optB88-vdW//rev-vdW-DF2 gives the surface reaction CH₃C(CH₂)CH₃_ads → CH₃C(CH)CH₃_ads + H_ads on single-crystal Ru(101̄1) (remark: not checked against measurements) a reaction energy with each species adsorbed separately of -0.33 eV.
r2SCAN+rVV10//rev-vdW-DF2 gives Mo(CH₃NCH₂)(ads) → Mo(ads) + CH₃NCH₂(ads) on Mo(111) (remark: this method puts whole depositions too far uphill) a reaction energy with each species adsorbed separately of -0.03 eV.